- adsorbed H₂S on α-quartz SiO₂(0001) carrying 9.7 F per square nanometre, molecular adsorption, coverage 0.70 nm⁻²: r2SCAN+rVV10 min. nonbonded d(S···Si), S in adsorbate, Si in surface 3.58 Å, largest adsorption-induced change in S-H bond length 0.001 Å